DFT results

## LaYMn6Si5 in I4mm
r2SCAN meta-GGA results
net magnetization: 0.00 Bohr magnetons per atom

## ScSbO4 in I-4
HSE06 hybrid DFT results
theoretical electronic band gap: 5.55 eV